{"formula": "α-quartz SiO2(0001) surface with 9.7 geminal OH groups per nm²", "case": "etch step (*O)SiF3 + CH2F2(g) → *OCH2F + SiF4(g) (CH2F2 breaking the last Si-O back bond; once the site has reacted with 1 HF), 1.44 nm² surface cell", "xc": "r2SCAN+rVV10", "length of the newly formed O–C bond in the product [Å]": 1.37}